formula	symmetry	case	functional	remark	result	measured
CoNi4	I4/m, No. 87	-	r²SCAN	-	magnetic moment 0.96 μB per atom	-
c-Na3PSe4	-	Sb_Se center, 1 out of 16	PBEsol	-	total magnetization of the cell 1 μB; maximum site-projected spin moment 0.251 μB	-
As2GaIn4Sb3	Imm2, No. 44	(100) face, 6.7 Å slab	r²SCAN	-	nearest-neighbor distance averaged over all atoms 2.671 Å; distance between the top and bottom atomic planes of the slab 5.191 Å; shortest nearest-neighbor distance 2.451 Å	-
BiF6Mo	R-3, No. 148	-	WC	doubtful	m_h* (harmonic average over directions) 1.400 m_e	-
Ge5Si	P21/m, No. 11	-	MS1	-	calculated band gap 0.60 eV	-
Cl6In2KY	R3, No. 146	neutral V_In center (site 2 of 2), 30-site supercell, all Δμ = 0 relative to the elemental phases	r²SCAN	-	ΔE_f 1.10 eV	-
Ruddlesden–Popper O7Sr3Ti2	I4/mmm, No. 139	Ag_Ti center, Ag doping level: 10%	HSE06	-	calculated E_gap (HOMO-LUMO) 1.785 eV; maximum site-projected spin moment 0.402 μB	-
AlGaN3Sc	Cmc21, No. 36	Mg_Sc center, 1 out of 4	vdW-DF-cx	doubtful: the moment doesn't fit the electron count, so bands are partly filled on this k-mesh	calculated width of the largest electronic gap close to E_F 2.992 eV; calculated E_gap (HOMO-LUMO) 0.000 eV	-
HfSbSc	P4/nmm, No. 129	neutral Ar_i center, simulation box of 24 atoms	r²SCAN	-	largest displacement magnitude among host-lattice atoms 0.195 Å	-
AlMnSi	I4mm, No. 107	(110) face, 8.5 Å slab	PBEsol	-	magnetic moment 0.33 μB per atom	-
As2Li3Y	-	film, in (10-10) orientation,, approximately 11 Å thick, indexed in the ordered unit cell, with Ag on the outermost Li sites	PBEsol	-	nearest-neighbor distance averaged over all atoms 2.592 Å; thickness excluding van der Waals radii 9.595 Å; nearest-neighbour separation between a substitutional atom and the host film 2.541 Å	-
Mg3S2Se	Cc, No. 9	neutral V_S center (site 1 of 2), 72-site supercell, all Δμ = 0 relative to the elemental phases	r²SCAN+D3(BJ)	doubtful: it includes the strain energy of another functional's geometry	ΔE_f 5.06 eV	-
CoSe	-	S_Se center in a sheet, 1 out of 18	HSE06	-	calculated E_gap (HOMO-LUMO) 0.000 eV	-
C4HfTa2W	R3m, No. 160	-	r²SCAN	-	density of states within about 0.4 eV of the Fermi energy 0.291 states/eV per atom	-
Ga5PAs2Sb2	I-4m2	neutral P-on-As antisite, 30-atom cell	HSE06	-	calculated width of the largest electronic gap close to E_F 0.837 eV; calculated E_gap (HOMO-LUMO) 0.837 eV	-
Ag2MgSe4Ti	I-4, No. 82	(100) face, 11.8 Å slab	r²SCAN	-	E_surf 0.39 J/m2	-
MoTaTe4	Pmn21, No. 31	-	rVV10	-	density of states within about 0.4 eV of the Fermi energy 0.467 states/eV per atom	-
Cl6NaTi2	P-31m, No. 162	neutral Na_Ti center, simulation box of 27 atoms	r²SCAN	-	average nearest-neighbor outward relaxation at the defect site 0.199 Å; largest displacement magnitude among host-lattice atoms 0.251 Å	-
zircon-type LuO4V	-	Y_Lu center, 1 out of 6	WC	-	calculated width of the largest electronic gap close to E_F 2.894 eV; calculated E_gap (HOMO-LUMO) 2.894 eV	undoped LuO4V (I41/amd): band gap = 3.8 eV (single crystal)
AgAlCdTe3	Cm, No. 8	(010) face, 6.6 Å slab	PBEsol	-	E_surf 0.30 J/m2	-
Mo3S4Te4W	Pmm2, No. 25	neutral V_S center (next to 3 Mo), 24-site supercell, all Δμ = 0 relative to the elemental phases	HSE06	doubtful: it includes the strain energy of another functional's geometry	ΔE_f 3.18 eV	-
MoS8Ta2W	P3m1, No. 156	Y_Ta center (site 1 of 2), 1 out of 6	SevenNet-l3i5 (machine-learned potential)	doubtful: it includes the strain energy of another functional's geometry	substitution energy -0.09 eV	-
Ti3Ga5	Pmmm	-	r²SCAN	-	density of states within about 0.4 eV of the Fermi energy 0.475 states/eV per atom	-
Au2Ge2MgSr	P-3m1, No. 164	(11-20) face, 11.1 Å slab	LDA	doubtful	density of states within about 0.2 eV of the Fermi energy 0.447 states/eV per atom	-
CdMg6O8Zn	C2/m, No. 12	neutral F_i center, simulation box of 32 atoms	LDA	-	total magnetization of the cell 1 μB; maximum site-projected spin moment 0.445 μB	-
N4TiZr3	I4/mmm, No. 139	-	PBEsol	-	density of states within about 0.4 eV of the Fermi energy 0.391 states/eV per atom	-
Pb3SeSn2Te4	I4/mmm, No. 139	-	HSE06	-	calculated minimum direct band gap 0.334 eV	-
Y2Ge5	Pmmn	-	PBEsol	-	bulk elastic modulus 81 GPa	-
Nb2WMo	Fm-3m	(110) surface, 4.5 Å film	r²SCAN	-	WF 4.47 eV	-
As2K2OSc2	I4/mmm, No. 139	-	PBEsol	-	calculated E_gap (HOMO-LUMO) 0.000 eV	-
Co2InSn2Pb	Cmmm	-	PBEsol	-	density of states within about 0.4 eV of the Fermi energy 0.752 states/eV per atom; highest Γ-point phonon frequency of the simulation cell 213.2 cm-1; ΔE_mix vs. P4/mbm CoInSn and P4/mbm CoSnPb 4.069 meV/atom	-
C2P2Ti3V	P3m1, No. 156	(11-20) face, 6.2 Å slab	r²SCAN	-	WF 4.22 eV	-